Relaxed structures from a DFT study of interstitial H near the interface of amorphous La2O3 on amorphous HfO2

They can include metastable forms and reference structures, such as a clean host or a free molecule. Learned potentials proposed many of the starting structures, and made any amorphous part.

A periodic cell (HHf80La72O268, charge -1), relaxed in HSE06:
421
Lattice="11 11 0 -11 11 0 0 0 24.8596" pbc="T T T"
La -9.031 9.224 0.097
La 1.973 9.166 0.104
La 1.218 4.671 0.261
O 4.44 6.125 0.314
O -2.732 13.177 0.336
La 1.189 15.679 0.285
O 4.41 17.142 0.31
Hf -1.326 18.14 0.347
Hf -1.334 7.114 0.356
O 8.257 13.148 0.37
O 0.569 7.392 0.887
La -3.416 10.53 0.885
La 7.561 10.524 0.869
O -10.313 10.851 0.91
O 0.732 10.858 0.872
O 0.576 18.428 0.858
La -6.59 12.942 1.116
La 4.385 12.919 1.09
O -2.159 8.528 1.44
La -3.371 15.348 1.425
O 0.305 3.032 1.504
La -3.406 4.343 1.462
O 0.306 14.022 1.489
O -2.15 19.531 1.452
O -5.103 8.57 1.576
O 5.9 8.583 1.561
O -1.472 16.638 1.702
O -1.532 5.655 1.751
O 2.899 8.536 2.066
O -8.117 8.598 2.055
O -4.961 11.585 2.271
O 6.028 11.587 2.265
O 3.805 14.747 2.391
O -7.23 14.767 2.395
La 4.043 5.96 2.823
La 4.033 16.947 2.836
O -4.618 5.7 3.05
La -10.198 11.794 2.993
La 0.79 11.786 2.97
O -4.601 16.708 3.034
O 3.275 11.808 3.138
La -6.425 9.766 3.221
La 4.571 9.761 3.215
O -7.712 11.821 3.184
La 0.815 7.95 3.333
La 0.81 18.964 3.301
La -3.284 7.687 3.401
O -1.462 11.195 3.449
La -3.285 18.699 3.408
O -2.839 3.471 3.537
O 9.555 11.204 3.492
O -2.823 14.481 3.513
La -0.36 4.264 3.669
La -0.353 15.264 3.666
O 1.592 16.863 3.675
O 1.599 5.866 3.756
La 7.596 12.239 3.997
La -3.398 12.255 3.993
O 1.027 2.595 4.536
O -1.256 7.859 4.463
O -4.396 9.357 4.502
O 6.591 9.36 4.496
O -9.879 9.996 4.471
O 1.111 10.003 4.462
O 1.028 13.586 4.521
La 3.508 13.734 4.541
O -1.249 18.855 4.46
La -7.497 13.759 4.553
O 4.301 4.96 5.018
O -7.116 8.216 5.015
O 3.86 8.25 5.033
O 4.28 15.935 5.028
La -4.398 4.526 5.232
La -4.388 15.539 5.207
O -5.182 13.291 5.261
O 5.813 13.274 5.268
La -1.11 10.069 5.67
La 9.899 10.069 5.677
O -0.924 4.371 5.85
O -3.664 6.646 5.805
O -0.916 15.374 5.843
O -3.665 17.656 5.805
La -8.328 10.45 6.215
La 2.664 10.43 6.214
O 8.43 11.846 6.178
O -2.558 11.861 6.168
La 2.62 6.387 6.323
La 2.637 17.403 6.343
O 0.692 7.621 6.526
La 5.696 8.25 6.528
La -5.288 8.254 6.519
O 0.694 18.607 6.545
La -1.383 6.552 6.613
La -1.378 17.554 6.613
O -8.13 12.938 6.747
O 2.865 12.929 6.738
La 0.549 2.642 6.899
La 0.555 13.639 6.892
O -5.915 10.468 7.116
O 5.077 10.466 7.119
O 0.59 10.849 7.154
O -10.4 10.853 7.158
La -4.428 12.241 7.397
La 6.569 12.239 7.404
O 1.703 4.538 7.647
O 1.714 15.533 7.643
O -1.865 8.808 7.654
O -1.857 19.806 7.666
O -7.951 8.735 7.827
O 3.044 8.725 7.847
O 4.312 5.847 7.898
O 4.317 16.847 7.905
O -4.543 14.509 8.015
O 6.468 14.52 8.003
La -7.074 14.509 8.289
La 3.927 14.509 8.275
La 0.645 8.851 8.525
La 0.652 19.856 8.533
O -1.376 5.936 8.899
O -1.36 16.923 8.894
O -5.084 8.166 9.088
O 5.912 8.178 9.082
O 0.496 2.371 9.308
O 0.495 13.384 9.309
La -6.648 9.982 9.355
La 4.342 9.992 9.357
O -3.558 11.276 9.509
O 7.442 11.287 9.521
La -3.267 4.799 9.588
O -6.539 12.365 9.574
O 4.458 12.374 9.577
La -3.273 15.806 9.568
La -2.948 8.996 9.668
La 8.05 9.005 9.668
La 0.571 4.919 9.897
La 0.592 15.933 9.889
La 3.955 6.667 9.956
O 1.685 7.102 10.01
O -8.902 10.327 10.021
O 2.08 10.343 10.014
La 3.98 17.653 9.977
O 1.713 18.102 10.005
La -1.287 12.019 10.199
La 9.72 12.021 10.218
O 2.875 4.041 10.365
O -0.76 9.644 10.367
O 2.899 15.062 10.357
O -0.752 20.644 10.376
O -1.848 3.385 10.579
O -1.894 14.362 10.572
La -8.86 12.445 10.695
La 2.135 12.453 10.694
O -5.122 15.105 11.117
O 5.898 15.086 11.145
La -4.874 12.805 11.294
La 6.123 12.787 11.308
O 3.911 8.614 11.542
O -7.07 8.594 11.566
O -3.157 5.951 11.749
O -3.181 16.983 11.708
La 1.296 8.865 11.751
La 1.333 19.857 11.763
O -2.654 12.186 12.136
O 8.354 12.198 12.145
O 0.098 1.376 12.215
O 0.088 12.353 12.202
O 4.404 5.924 12.307
O -3.352 9.535 12.317
O 7.667 9.552 12.316
O 4.434 16.912 12.325
O -0.199 18.122 12.348
O 0.917 4.679 12.402
O -0.228 7.142 12.37
O -7.159 12.684 12.363
O 3.838 12.672 12.373
O 0.932 15.659 12.393
La 3.137 3.952 12.749
La 3.154 14.951 12.745
Hf -4.63 5.152 12.831
Hf -4.645 16.168 12.796
La -1.382 3.248 12.903
La -1.396 14.237 12.883
La -2.341 7.676 13.113
La -2.311 18.684 13.076
O -8.969 10.731 13.213
O 2.028 10.715 13.223
Hf -6.752 7.713 13.331
Hf 4.218 7.731 13.297
O -3.797 14.349 13.336
O 7.207 14.322 13.366
O 2.221 7.498 13.541
O 6.211 7.212 13.643
Hf -2.973 10.971 13.618
Hf 8.051 10.977 13.631
O -4.981 11.777 13.573
O 6.022 11.776 13.589
O 2.243 18.475 13.555
O -4.762 7.191 13.688
Hf 0.73 6.184 13.802
Hf 0.744 17.171 13.794
Hf -7.135 11.383 13.982
Hf 3.858 11.376 13.993
Hf 0.413 0.594 14.135
O -1.145 9.885 14.107
O 9.889 9.896 14.106
Hf 0.4 11.576 14.122
O -6.596 9.45 14.42
O 4.413 9.448 14.419
O -5.82 15.376 14.439
O -1.424 12.513 14.54
O 5.201 15.365 14.461
O -1.418 1.516 14.554
O 1.326 2.297 14.63
O 1.325 13.268 14.62
O -0.399 4.588 14.731
O -0.404 15.574 14.709
O -3.068 16.893 14.782
O 2.373 5.061 14.866
O -3.089 5.848 14.857
Hf -4.711 13.467 14.947
O 2.388 16.019 14.861
O -0.678 7.256 15.045
Hf 6.286 13.455 14.956
O -0.658 18.261 15.011
O -6.812 12.98 15.065
O 4.194 12.975 15.081
O -3.346 8.974 15.446
O 7.686 8.985 15.413
O -6.537 7.07 15.482
O 4.42 7.072 15.457
Hf 6.561 7.154 15.685
O -3.519 11.77 15.655
O 7.487 11.764 15.659
Hf -4.437 7.128 15.764
O -8.284 10.872 15.903
O 2.719 10.854 15.911
Hf 1.134 3.721 15.985
O -2.914 14.332 16.045
Hf 1.12 14.707 15.954
O -2.956 3.286 16.07
Hf 4.109 4.968 16.066
Hf -1.28 8.963 16.064
Hf 4.121 15.88 16.109
Hf -1.603 16.476 16.122
Hf -1.25 19.955 16.056
O -0.009 0.017 16.188
Hf -1.572 5.492 16.168
O -0.016 10.982 16.172
Hf -7.041 9.131 16.42
Hf 3.942 9.094 16.417
O -5.878 11.015 16.484
O 5.119 11.013 16.501
Hf -1.74 12.464 16.658
Hf 9.275 12.46 16.691
O 2.95 3.471 16.837
O -5.479 13.94 16.819
O 0.418 5.651 16.933
O 5.436 14.037 16.862
O 2.898 14.418 16.855
O 0.408 16.66 16.886
Hf 6.836 10.255 17.024
O -4.988 16.605 17.02
O -2.25 18.229 17.048
O -2.31 7.215 17.062
Hf -4.169 10.273 17.061
O -0.32 2.925 17.163
O -5.073 5.571 17.193
O 2.228 8.347 17.199
O 5.776 8.449 17.171
O -5.237 8.468 17.227
Hf 3.766 12.516 17.165
Hf -7.199 12.557 17.163
O -0.291 13.868 17.161
O 2.264 19.402 17.245
O 8.829 10.433 17.423
O -2.171 10.455 17.429
Hf 1.444 10.323 17.561
Hf -9.538 10.385 17.57
O 3.348 17.023 17.625
O 3.408 6.008 17.741
O -0.132 19.968 17.747
O -0.164 8.948 17.751
Hf -3.868 14.68 17.883
Hf 7.099 14.666 17.853
O -2.26 4.893 18.032
O 1.863 12.343 18.048
O -9.149 12.434 18.016
O -2.204 15.905 18.013
O -3.115 12.82 18.209
O 7.857 12.805 18.201
O 3.486 10.278 18.264
O -7.505 10.414 18.276
Hf 1.458 17.588 18.297
Hf 1.447 6.589 18.383
H -5.545 15.138 18.776
Hf 5.032 6.124 18.9
O -0.914 1.077 19.044
Hf -6.17 6.225 18.975
O -4.777 10.348 19.001
O 6.242 10.274 18.977
O 1.427 15.489 19.007
O 1.47 4.497 19.054
O -0.886 12.027 19.141
O 4.622 12.663 19.133
Hf 0.575 2.631 19.182
Hf -2.154 6.522 19.193
O -2.556 8.515 19.232
O -6.415 12.795 19.204
Hf 0.593 13.608 19.162
Hf -2.042 17.538 19.159
O 8.486 8.512 19.258
Hf -1.15 9.99 19.341
Hf 9.849 10.032 19.318
O -4.173 6.509 19.618
O -0.214 6.934 19.643
O 0.933 10.279 19.578
O -10.098 10.394 19.582
O -4.057 17.495 19.58
O -0.094 17.957 19.656
O 4.445 15.524 19.83
Hf 4.465 10.766 19.933
O 7.018 14.422 19.859
O -3.713 14.512 19.937
O 4.774 7.808 20.024
Hf -6.546 10.872 19.991
O -6.204 7.878 20.117
Hf 6.654 8.577 20.126
O 2.729 17.6 20.076
Hf -4.349 8.644 20.153
O -1.072 3.279 20.326
O 2.391 6.751 20.27
Hf 8.426 12.863 20.338
O -0.994 14.254 20.338
O 4.362 5.01 20.358
Hf -2.532 12.837 20.364
Hf -5.612 14.146 20.615
O -2.537 10.728 20.812
O 8.52 10.782 20.791
O 1.752 13.589 20.831
Hf 5.255 13.821 20.782
Hf 2.434 15.65 20.826
O 1.675 2.603 20.887
Hf 2.378 4.651 20.928
O -7.889 9.534 21.019
O 3.171 9.586 21.154
O -0.645 20.104 21.241
O -1.964 5.848 21.311
O -0.652 9.1 21.255
O -1.913 16.868 21.294
O 5.728 9.911 21.38
O -5.308 9.956 21.415
O 0.572 5.176 21.531
Hf -9.762 9.932 21.47
Hf 1.244 9.913 21.488
O 0.648 16.191 21.512
O 4.111 12.02 21.642
O 6.699 12.667 21.626
O -4.411 12.757 21.559
O -7.07 11.869 21.747
Hf -7.401 7.629 21.839
Hf 3.563 7.554 21.799
O -3.473 7.94 21.799
O 7.538 7.937 21.79
Hf -0.169 7.007 21.932
Hf -0.168 18.011 21.942
O -7.218 14.395 22.029
O 3.74 14.475 22.035
Hf -0.93 4.023 22.303
Hf -0.895 15.032 22.266
O 6.118 15.222 22.313
O -4.834 15.27 22.326
O -1.941 2.188 22.421
O -1.961 13.182 22.397
O 1.538 19.114 22.446
Hf -3.654 5.938 22.525
O 1.512 8.142 22.524
Hf -2.431 9.532 22.542
Hf 8.571 9.555 22.512
Hf -3.617 16.964 22.535
O 2.989 16.814 22.581
O 2.916 5.793 22.708
O -5.63 6.659 22.718
O 5.363 6.656 22.71
O 1.091 11.427 22.672
O -9.889 11.374 22.755
Hf -8.492 12.957 22.845
Hf 2.482 12.989 22.813
Hf 4.983 10.664 23.108
Hf -6.029 10.695 23.155
O 0.616 3.107 23.387
O -1.325 8.028 23.358
Hf -3.784 13.569 23.447
O 0.626 14.104 23.357
O -2.586 15.39 23.438
O -1.325 19.05 23.351
O -2.629 4.381 23.464
Hf 7.24 13.548 23.493
Hf 4.509 4.741 23.599
O -6.909 8.804 23.64
Hf 4.504 15.752 23.619
O -0.398 5.726 23.693
O 4.097 8.801 23.662
O -0.37 16.743 23.671
O -4.313 9.415 23.843
O 6.683 9.419 23.814
O -1.912 10.703 23.972
O 9.07 10.713 23.954
O 3.368 11.561 24.117
O -7.618 11.542 24.25
O -4.927 11.977 24.176
O 6.042 11.956 24.183
O 3.078 3.354 24.384
O 3.058 14.373 24.377
O -3.599 6.614 24.472
O -3.582 17.625 24.47
La -0.539 1.423 24.589
Hf 5.652 7.723 24.646
La -0.543 12.425 24.571
Hf -5.332 7.727 24.657
O -5.143 14.616 24.768
O 5.844 14.606 24.779
